r²SCAN predicts that tetragonal Rh₄YLa₂Ge₃ [P4̄m2] has a La 5d orbital occupancy per atom of 2.0, an occupied La 5d band centre relative to EF of -2.49 eV, a La 4f orbital occupancy per atom of 0.2, an occupied La 4f band centre relative to EF of -1.89 eV, an Y 4d orbital occupancy per atom of 2.1 and an occupied Y 4d band centre relative to EF of -2.51 eV. r²SCAN gives orthorhombic Zn₁₁Sr₃ [Immm] a Fermi-level DOS projected onto Sr 4d orbitals (per eV per Sr atom) of 0.65 and a Fermi-level DOS projected onto Zn 3d orbitals (per eV per Zn atom) of 0.006.